Simulation summary

Mg4Co in C2/c, Ni substituting for Co, 1 in 6 / HSEsol / density of states within about 0.4 eV of the Fermi level 0.319 states/eV per atom / spin polarisation near the Fermi level -9.84 % / net spin moment of the cell 7.532 μB / largest spin moment on one atom 1.777 μB
Hf2AlGe4 in P-4m2, W substituting for Hf, 1 in 8 / HSE / density of states within about 0.4 eV of the Fermi level 0.229 states/eV per atom
Hf4GaSnN2 in P-6m2, neutral Hf on the Ga site, 32-atom cell / HSE / density of states within about 0.4 eV of the Fermi level 0.316 states/eV per atom
CrPd5P in P4/mmm / PBEsol+SOC / density of states within about 0.4 eV of the Fermi level 0.698 states/eV per atom / largest spin moment on one atom 3.189 μB / largest orbital moment on one atom, in size 0.020 μB
Ti2RuAu in P4/mmm, Hf substituting for Ti, 1 in 16 / HISS / density of states within about 0.4 eV of the Fermi level 0.496 states/eV per atom
Mg3Hf2TaN6 in C2/m, neutral Mg vacancy (site 2 of 2), 36-atom cell / HSE / density of states within about 0.4 eV of the Fermi level 0.080 states/eV per atom
Sc5SbTe4 in I4/m, neutral C in an interstitial position, 30-atom cell / LDA / density of states within about 0.4 eV of the Fermi level 0.610 states/eV per atom
La3NiCu3 in P-1, Pt substituting for Cu (next to 2 Cu), 1 in 12 / r2SCAN+SOC / density of states within about 0.4 eV of the Fermi level 0.712 states/eV per atom
VCoNi3Si7 in Amm2, Ga substituting for Si (site 3 of 5), 1 in 14 / LDA / density of states within about 0.4 eV of the Fermi level 0.329 states/eV per atom
Hf2FeIr2CuGa2 in P-4m2, neutral Fe vacancy defect, 32-atom cell / GGA-PBEsol / density of states within about 0.4 eV of the Fermi level 0.449 states/eV per atom / spin polarisation near the Fermi level 4.65 % / net spin moment of the cell 0.239 μB / largest spin moment on one atom 0.189 μB
Pd2Se3 in R-3c, neutral Pd on the Se site, 30-atom cell / rev-vdW-DF2 / density of states within about 0.4 eV of the Fermi level 0.538 states/eV per atom
TaNb4VC3 in P3m1, O substituting for C (next to 3 Nb and 3 V), 1 in 12 / r²SCAN / density of states within about 0.4 eV of the Fermi level 0.413 states/eV per atom